DFT results

We ran PET-OMat-S (machine-learned potential) on UCo4Sn [F-43m] (+1.5% uniaxial strain along [111]) and found that its strain energy is 1.493 meV per atom and its uniaxial tensile stress (negative in compression) is 2.291 GPa.
When MnNi6Zn [P-6m2] (-3.6% uniaxial strain along [1-100], other dimensions held) is calculated with r2SCAN (remark: doubtful), the strain energy is 14.65 meV per atom.
We ran EAM (force field) on Pt2Cu3Al5 [P4/mmm] (+2.4% uniaxial strain along [110]) (remark: doubtful: it relaxed to a cell whose proportions differ from the given one's by over 8%) and found that its strain energy is 2.776 meV per atom and its uniaxial tensile stress (negative in compression) is 2.628 GPa.
When Ir2Rh4Al3Ga3 [Pmmm] (+0.8% uniaxial strain along [100]) is calculated with r2SCAN, the strain energy is 0.543 meV per atom and the uniaxial tensile stress (negative in compression) is 1.378 GPa.
When ordered Zr0.5Ti0.5Co [Fm-3m] (-2.4% biaxial strain in the (111) plane) is calculated with PET-OMat-S (machine-learned potential), the strain energy is 9.126 meV per atom and the avg. in-plane stress (+ = tension) is -3.422 GPa.
When tetragonal perovskite SrSnO3 (+3% biaxial strain in the (001) plane, other dimensions held) is calculated with N12, the strain energy is 21.98 meV per atom and the avg. in-plane stress (+ = tension) is 8.814 GPa.
When Ce2Pt4ZnSn3 [P-4m2] (-2.25% biaxial strain in the (110) plane, other dimensions held) is calculated with PET-OMat-S (machine-learned potential), the strain energy is 15.62 meV per atom and the avg. in-plane stress (+ = tension) is -5.315 GPa.
We ran rev-vdW-DF2 on Bi2SbTe3 [P-3m1] (-4.5% uniaxial strain along [0001], other dimensions held) (remark: doubtful) and found that its strain energy is 12.16 meV per atom.
We ran r2SCAN+D3(BJ) on HfTiS3Se [Pm] (+1.5% biaxial strain in the (100) plane, other dimensions held) and found that its strain energy is 4.726 meV per atom and its avg. in-plane stress (+ = tension) is 2.501 GPa.
When InGaB2As4 [P1] (+0.75% biaxial strain in the (001) plane) is calculated with r2SCAN, the strain energy is 1.089 meV per atom and the avg. in-plane stress (+ = tension) is 1.209 GPa.
When CaPt2Au4 [I4/mmm] (+2.4% uniaxial strain along [110]) is calculated with PET-OMat-S (machine-learned potential), the strain energy is 5.029 meV per atom and the uniaxial tensile stress (negative in compression) is 3.442 GPa.
We ran PET-OMAD-S (machine-learned potential) on PdO2F [C222_1] (+3% biaxial strain in the (010) plane, other dimensions held) and found that its strain energy is 9.090 meV per atom and its avg. in-plane stress (+ = tension) is 3.432 GPa.